Computed values

Calculations on In5AlN3P3 [P3m1] with MS-B86bl (remark: doubtful: it includes the strain energy of another functional's geometry) yield a ΔE_f of 0.02 eV per atom. Calculations on BiSb3S6 [C2/c] with DFT (r2SCAN) (remark: doubtful: it includes the strain energy of another functional's geometry) yield a ΔE_f of -0.01 eV per atom. Calculations on C18H12AgS12 [P-1] with SOGGA (remark: doubtful: it includes the strain energy of another functional's geometry) yield a ΔE_f of 0.10 eV per atom. Calculations on Hf2NbGeO8 [Cmmm] with MACE-MPA-0 (machine-learned potential) yield a ΔE_f of -2.91 eV per atom. Calculations on ordered Ba0.25Ca0.75S [Cmmm] with PET-OMat-S (machine-learned potential) yield a ΔE_f of -2.08 eV per atom. With RPA@r2SCAN, we obtain for the V-Ru-Co compound V6RuCo [Pm-3] a ΔE_f of -0.21 eV per atom. With DFT (LDA), we obtain for the Sr-Cu compound SrCu3 [R-3m] (remark: doubtful: it includes the strain energy of another functional's geometry) a ΔE_f of 0.02 eV per atom. With DFT (LDA), we obtain for CSi3 [P-4m2] (remark: doubtful: it includes the strain energy of another functional's geometry) a ΔE_f of 0.19 eV per atom. Calculations on Mg6STeSe4 [C2/m] with revTPSS (remark: doubtful: it includes the strain energy of another functional's geometry) yield a ΔE_f of -1.30 eV per atom. Calculations on Y3PS2 [C2/c] with DFT (PBEsol) yield a ΔE_f of -2.04 eV per atom. With OFR2, we obtain for layered perovskite Sr2RuO4 [I4/mmm] a ΔE_f of -2.24 eV per atom. With hybrid DFT (HSE06), we obtain for PdCu2Sn4 [C2/m] a ΔE_f of -0.19 eV per atom. Calculations on palladium(II) selenide [P6_3mc] with r2SCAN+rVV10 yield a ΔE_f of -0.09 eV per atom. With RPA@PBEsol, we obtain for the Ni-Au compound Ni2Au [P-3m1] (remark: doubtful: it includes the strain energy of another functional's geometry) a ΔE_f of 0.20 eV per atom. With DFT (PBEsol), we obtain for CsCrP2S7 [C2] a ΔE_f of -0.61 eV per atom. Calculations on V12Ga2SiGe [Fm-3] with DFT (r2SCAN) yield a ΔE_f of -0.33 eV per atom. With DFT (PBEsol), we obtain for Hf2SnV2Se10 [P-3m1] (remark: doubtful: it includes the strain energy of another functional's geometry) a ΔE_f of -0.82 eV per atom. With SG4, we obtain for titanium germanide (Ti3Ge) [Pm-3n] a ΔE_f of -0.50 eV per atom. With r2SCAN+rVV10, we obtain for the Co-Ag-Ni compound Co4AgNi [P-6m2] (remark: doubtful: it includes the strain energy of another functional's geometry) a ΔE_f of 0.17 eV per atom. With PET-OMat-S+D3(BJ) (machine-learned potential), we obtain for copper gallium diselenide [Ibam] a ΔE_f of -0.31 eV per atom. Experimentally, CuGaSe2 (I-42d) has a formation enthalpy of -316.6 kJ/mol. Calculations on ordered Sn0.125Ge0.125Si0.75 [C2] (ordered variant in C2) with DFT (PBEsol) yield a ΔE_f of 0.06 eV per atom. Calculations on Ta2CrTe6 [C2/m] with r2SCAN+rVV10 yield a ΔE_f of -0.38 eV per atom. Calculations on K2NbCl2Br4 [C2/m] with DFT (PBEsol) yield a ΔE_f of -1.49 eV per atom. Calculations on tantalum iridium phosphide (Ta4Ir5P5) [I-4] with DFT (r2SCAN) yield a ΔE_f of -0.59 eV per atom.